Computed values

rev-vdW-DF2 run on SiH2Cl–TiSi2(131) adsorption system (Strukturbericht C54 substrate, Si/Ti termination, Miller indices in the a < b < c setting) finished: shortest silicon-silicon bond from adsorbate to surface = 2.48 Å, shortest Si–Ti bond length between adsorbate and surface = 2.72 Å, shortest H–Ti bond length between adsorbate and surface = 1.92 Å, maximum Si–H bond distance in the adsorbate = 1.65 Å, intramolecular Si–Cl bond length of the adsorbed species = 2.12 Å
rev-vdW-DF2 run on SiCl2I adsorbed on Si-terminated ZrSi2(021) (axes c < a < b) finished: shortest silicon-silicon bond from adsorbate to surface = 2.31 Å, shortest I–Zr bond length between adsorbate and surface = 3.31 Å, maximum Cl–Si bond distance in the adsorbate = 2.08 Å, intramolecular Si–I bond length of the adsorbed species = 2.55 Å